Computed values

Mn3Cr5Co [Imm2] by MACE-MPA-0 (machine-learned potential) (remark: doubtful: the cell and its end members may not have kept one structure) => energy of mixing from Mn8Co and Cr8Co in the I4/mmm structure 9.726 meV/atom